formula  symmetry  case  method  remark  result  observed
MoNbS$_4$  P$\bar{6}$m2  -  DFT-LDA  -  density of states within about 0.2 eV of the Fermi level 0.435 states/eV per atom  -
L12 MnPt$_3$  Pm$\bar{3}$m  at 1.5 GPa  DFT (PBE)  -  density of states within about 0.2 eV of the Fermi level 0.813 states/eV per atom; mean Fermi velocity 4.093 10⁵ m/s; spin polarisation near the Fermi level 23.91 %; largest spin moment on one atom 3.797 μB  MnPt3 (Cu3Au type, Pm-3m) at ambient pressure: ordered moment 3.6 μB (for Mn, 77 K, atomically ordered)
Pb$_3$Si$_3$Sn$_2$  P3m1  -  DFT-LDA  -  density of states within about 0.2 eV of the Fermi level 0.425 states/eV per atom  -
fcc elemental potassium  -  -  DFT (PBE)  -  density of states within about 0.2 eV of the Fermi level 0.770 states/eV per atom; mean Fermi velocity 8.085 10⁵ m/s; energy relative to the bcc structure -3.11 meV/atom  -
MoNbW  Fmm2  +3.6% (001) biaxial strain  optB88-vdW  -  density of states within about 0.2 eV of the Fermi level 0.525 states/eV per atom; mean Fermi velocity 7.704 10⁵ m/s  -
Hf$_3$MoN$_4$  Imm2  fixed Hf$_3$ZrN$_4$ cell  rVV10  -  density of states within about 0.2 eV of the Fermi level 0.452 states/eV per atom  -
D022 niobium trialuminide  I4/mmm  -  DFT (PBEsol)  -  density of states within about 0.2 eV of the Fermi level 0.133 states/eV per atom; shear modulus (Hill average) 110.8 GPa; Young's modulus (Hill average) 260.4 GPa; elastic constant C11 258.4 GPa; elastic constant C12 101.2 GPa; elastic constant C13 50.41 GPa  -
As$_3$Cd$_4$Rb  R$\bar{3}$m  +1% (0001) biaxial strain  DFT (PBE)  doubtful  density of states within about 0.2 eV of the Fermi level 0.039 states/eV per atom  -
AlBiGaN  Pmm2  -  DFT-LDA  -  density of states within about 0.2 eV of the Fermi level 0.345 states/eV per atom; mean Fermi velocity 7.350 10⁵ m/s  -
ReSe4W  P-6m2  -  optB88-vdW  -  density of states within about 0.2 eV of the Fermi level 0.652 states/eV per atom; shear modulus (Hill average) 20.38 GPa; Young's modulus (Hill average) 51.67 GPa; elastic constant C11 87.81 GPa; elastic constant C12 34.26 GPa; elastic constant C13 15.25 GPa  -
BCLa  I4mm  -  DFT-LDA  -  density of states within about 0.2 eV of the Fermi level 0.579 states/eV per atom; mean Fermi velocity 3.165 10⁵ m/s  -
CrO$_3$V  R3c  -0.5% (0001) biaxial strain  DFT (PBEsol)  -  density of states within about 0.2 eV of the Fermi level 0.440 states/eV per atom; spin polarisation near the Fermi level -99.98 %; largest spin moment on one atom 1.920 μB; energy relative to the unstrained cell 0.365 meV/atom; mean in-plane stress, positive in tension -1.212 GPa  -
B2NAs  P-6m2  on the lattice of B2NP  LDA (VWN)  -  density of states within about 0.2 eV of the Fermi level 0.011 states/eV per atom  -
ordered Ti$_{0.5}$Zr$_{0.5}$Si$_2$  Amm2  -  DFT-LDA  -  density of states within about 0.2 eV of the Fermi level 0.228 states/eV per atom  -
TiBiRu2O6  R3  -  DFT (PBEsol)  -  density of states within about 0.2 eV of the Fermi level 0.523 states/eV per atom; spin polarisation near the Fermi level -57.82 %; largest spin moment on one atom 0.470 μB  -
La2Ni2In  P4/mbm  +3% shear strain between [110] and [001]  r2SCAN meta-GGA  -  density of states within about 0.2 eV of the Fermi level 0.664 states/eV per atom; energy relative to the unstrained cell 2.337 meV/atom; shear stress 1.107 GPa  -